Cd2OS (P3m1), at 1 GPa / PET-MAD-S 1.6 (machine-learned potential) / lowest optical phonon at the zone centre (negative if imaginary): 40.47 cm⁻¹